When a V(Cu)⁰ center (site 1 of 3) in Mg-Cu-In compound MgCu9In2 in C2/m (36-atom supercell, referenced to the pure elements) is calculated with HSE (remark: doubtful: it includes the strain energy of another functional's geometry), the defect formation energy is 0.38 eV. We ran HSE on a (10-10)-oriented surface of strontium platinum germanide (SrPt2Ge) in P63/mmc (film thickness 11.3 Å) and found that its work function is 3.82 eV. We ran GW (G0W0 from HSE06) on ordered ZnSiAs0.5P1.5 in C2 and found that its calculated band gap is 2.04 eV. We ran PET-OMat-S (machine-learned potential) on the Mn-Ru-Al compound MnRu5Al4 in P4/mmm and found that its elastic constant C44 is 128.4 GPa, its Poisson's ratio (Hill average) is 0.271, its longitudinal speed of sound in a polycrystal is 6.321 km/s, its transverse speed of sound in a polycrystal is 3.542 km/s and its elastic Debye temperature is 493.4 K. When a (110)-oriented surface of Ba-Mg compound BaMg in P4/mmm (film thickness 12.2 Å) is calculated with HSE (remark: doubtful: it includes the strain energy of another functional's geometry), the surface energy is 0.42 J/m². We ran GGA-PBEsol on Ba substituting for Y in YScO3 in Imma (1 in 6) (remark: doubtful: the moment doesn't fit the electron count, so bands are partly filled on this k-mesh) and found that its net spin moment of the cell is 0.787 μB and its largest spin moment on one atom is 0.330 μB. We ran r²SCAN on calcium nickel silicide (CaNi4Si6) in I-42m and found that its volume is 14.0 Å³ per atom. We ran GGA-PBEsol on a (100)-oriented surface of Co-Sn compound CoSn4 in P4/nbm (film thickness 6.2 Å) and found that its work function is 4.37 eV. We ran AM05 on Sn substituting for In (next to 2 As and 2 P) in In2Ga4P3As3 in P1 (1 in 4) (remark: doubtful: it includes the strain energy of another functional's geometry) and found that its substitution energy is 0.80 eV. When a (100)-oriented slab of Ag-Cu compound Ag8Cu (roughly 9 Å in thickness, a {731} face of the cubic parent, outermost silver substituted with palladium) is calculated with GGA-PBEsol, the calculated band gap is 0.00 eV. When a (100)-oriented surface of rubidium potassium calcium hydride (RbKCaH4) in I4mm (film thickness 11.0 Å) is calculated with HSE12s, the calculated smallest direct gap is 3.994 eV. When a Zr(Pu) center in plutonium hydride (PuH2) in Fm-3m (site fraction 1/8) is calculated with r2SCAN-L (remark: not the ground state; doubtful: it includes the strain energy of another functional's geometry), the substitution energy is -0.18 eV.